Calculated properties

Al5BN6 (space group R3), +1.2% uniaxial strain along [0001] / PET-MAD-S 1.6+D3(BJ) (machine-learned potential) / mean atomic volume 9.5 Å^3/atom